[DFT-r2SCAN] InGaZnO4 (amorphous), O atom (bonded to 1 In and 2 Ga; 3.55 Å from the defect) at an O vacancy with one H 2.7 Å away (charge -1; as H on metal; the missing O was bonded to 1 In and 2 Zn; the metals nearest to the vacant site are Zn at 1.2 Å, Zn at 1.8 Å, In at 2.3 Å, Ga at 2.9 Å and Ga at 2.9 Å) (remark: not checked against measurements; a learned potential made the glass; metals trap two of the electrons, and in HSE06 such forms are almost never as stable as charge +1; without the cell's charged background, about 0.2 eV higher per unit of positive charge; with the core hole its sign may differ): initial-state O 1s core-level binding energy shift relative to the O average in the defect-free film = 0.15 eV, O 1s binding energy shift in the initial-state approximation, relative to the same atom without the defect = -0.02 eV
[CCSD(T)//ωB97X-D3(BJ)] process e⁻ + TaCl4(OSiH3) → TaCl4 + SiH3O⁻ (dissociative attachment, gas phase) (remark: not checked against measurements): thermochemical threshold Eth(0 K) = 1.56 eV
[DFT-HSE06] aluminum nitride, Zn–Be complex (ZnAl–BeAl), charge +1, spin 3/2, about Cs symmetry, nucleus: Al with 4 N at 1.87 to 1.89 Å, 1.89 Å from the atom with the most spin (remark: a lower, rearranged state exists; a state with opposed spins is lower; the ground state is unsure): aluminum-27 nuclear quadrupole coupling eQV_zz/h = 4.16 MHz, EFG asymmetry parameter η = 0.07, site spin magnetisation (Voronoi-cell integration) = -0.002 electrons, Ns↑ − Ns↓ in the atom's PAW sphere = -0.003 electrons, local p-channel spin population (PAW-sphere projection) = -0.006 electrons, Nd↑ − Nd↓ in the atom's PAW sphere = 0.004 electrons
[LAK on r2SCAN geometries] amorphous In2O3, O atom (bonded to 3 In at 2.02 to 2.15 Å), defect-free, quenched sample 6 (remark: such values missed their lab check; a learned potential made the glass): C_Q (e²qQ/h) of ¹⁷O = 3.99 MHz
[DFT-r2SCAN] zirconium carbide [Fm-3m], fully relaxed (110)[1-10] shear deformation (remark: past the first instability in r2SCAN): true shear stress at a shear strain of 14% = 22.0 GPa, true shear stress at a shear strain of 17.5% = 25.4 GPa, true shear stress at a shear strain of 21% = 27.7 GPa, true shear stress at a shear strain of 24.5% = 29.0 GPa, true shear stress at a shear strain of 28% = 29.6 GPa, true shear stress at a shear strain of 31.5% = 29.1 GPa
[DFT-PBEsol] 6-atom manganese cluster supported on the bare (10-10) surface of wurtzite ZnO, minimum-energy configuration found, non-reacted with the surface (remark: the same calculation in r2SCAN+rVV10 missed its lab check; the intact adatom is only metastable; a larger cell may hold a lower, longer shape): Eb/n relative to isolated adatoms (positive = attractive) = 0.28 eV, detachment energy of one atom to an isolated adatom = 0.20 eV
[RPBE on r2SCAN+rVV10 geometries] orthorhombic (Pca2_1) ZrO2(111) ferroelectric capacitor with Ru(0001) electrodes at zero bias, 6 cation planes thick, hcp Ru strained to fit the film, abrupt single-domain model, polarization counted from cubic fluorite, with 1/2 O added for each outermost cation at its top interface, at the bottom electrode (remark: the same calculation in r2SCAN+rVV10 missed its lab check; includes any change in the interface's bonding): change in electron Schottky barrier height on polarization reversal (P away from minus toward the electrode) = -0.18 eV
[harmonic transition-state theory on RPBE//rev-vdW-DF2] CNH2* dissociation into NH2* and C* on Si-terminated HfSi(210), cell axes b < c < a (remark: the surface itself rearranges): log10 of the reverse rate coefficient in s⁻¹ per surface site at 300 °C, for unit coverages of the reacting species = 4.0
[DFT-r2SCAN] indium gallium oxide (amorphous, 1 In per 2 Ga), O atom (bonded to 1 In and 2 Ga; 2.40 Å from the defect) at an O vacancy holding one H (charge -1; as H on metal; the missing O was bonded to 1 In and 3 Ga; nearest metals Ga at 1.7 Å, Ga at 1.9 Å, Ga at 2.2 Å, In at 2.5 Å and Ga at 3.4 Å) (remark: such values missed their lab check; a learned potential made the glass; it may ionize in a larger cell; metals trap two of the electrons, and in HSE06 such forms are almost never as stable as charge +1): C_Q (e²qQ/h) of ¹⁷O = 5.27 MHz, EFG asymmetry parameter η = 0.60
[transition-state theory on RPBE] isolated Zn adatom at a close-packed step edge of Ni(100) (remark: the same calculation in r2SCAN+rVV10 missed its lab check on barriers; the prefactor is assumed, and may be tenfold off): exchange-mediated step-descent rate per path, 25 °C = 0.0025 s⁻¹, exchange-mediated step-descent rate per path, 100 °C = 2.8 s⁻¹, exchange-mediated step-descent rate per path, 250 °C = 8200 s⁻¹, exchange-mediated step-descent rate per path, 400 °C = 690000 s⁻¹
[DFT-r2SCAN] PtAl2 [Fm-3m], Pd on Pt's site: Pd Bader charge = -3.37 e, magnetic moment on the Pd atom = 0 Bohr magnetons, V_rel = 0.0 Å³, nearest Pd–Al separation = 2.56 Å
[DFT-PBEsol] alpha-cristobalite SiO2 (101) surface carrying 4.9 × 10¹⁴ single silanols/cm², band of the antisymmetric Hf-Cl stretch of Cl bonded to Hf (one mode per cell) at the reacting site after the step Y-O-H* + HfCl4 → Y-O-HfCl3* + HCl (earlier: YCp3 binds at O-H and loses Cp as CpH, then H2O replaces the grafted group's Cp with OH, releasing CpH (twice)), A_cell = 1.6 nm² (remark: such values missed their lab check in r2SCAN+rVV10; another conformer than in r2SCAN+rVV10; one OH had gained or lost an atom beforehand, which the equation doesn't show; the product may have lower forms; less sure, as it couples to atoms that were held): harmonic wavenumber = 354 1/cm
[r2SCAN+rVV10] Al,W co-doped antipolar orthorhombic Pbca HfO2 with 6.25% Al and 3.12% W on the cation sites, stress-free, Hf29Al2WO64 SQS supercell, one configuration: effective CN of Al = 5.4, mean bond length around Al = 1.963 Å, effective CN of Hf = 6.8, mean bond length around Hf = 2.130 Å, effective CN of W = 6.5, mean bond length around W = 1.970 Å
[r2SCAN ΔSCF on r2SCAN+rVV10 geometries] bare Mo(110) slab, C atom (bonded to 2 H, N and C; C-N 1.46 Å, C-C 1.53 Å; one of 2 alike) of intact adsorbed Hf(NEt2)4, coverage 0.65 × 10¹⁴ cm⁻² (remark: its lab check passed, but had no case like this; the hole is probably overscreened in this small cell; a charge-transfer final state, so the main line may lie higher): C 1s core-level binding energy relative to EF (calibrated against one experimental peak) = 286.17 eV
[HSE06 on r2SCAN geometries] amorphous InGaZnO_x (In/Ga/Zn molar ratio 5/1/6), O atom (bonded to 3 In and 1 Zn; 3.23 Å from the defect) at an O vacancy holding one H (charge -1; as H on metal; the missing O was bonded to 4 Zn; nearest metals Zn at 1.8 Å, Zn at 1.9 Å, Zn at 2.1 Å, Zn at 2.1 Å and Ga at 3.5 Å) (remark: such values missed their lab check; a learned potential made the glass; it may ionize in a larger cell; metals trap two of the electrons, and in HSE06 such forms are almost never as stable as charge +1; the sign means little, as η is near 1): C_Q (e²qQ/h) of ¹⁷O = 1.60 MHz
[PBE0-D3(BJ)/SMD//B3LYP-D4 with 12 explicit outer waters] the aqueous half-reaction [MoOF(OH)3(H2O)]⁻ + e⁻ ⇌ [MoF(OH)5]²⁻ (remark: the method's mean absolute error on like measurements is 0.19 V): standard half-cell reduction potential versus SHE = -0.83 V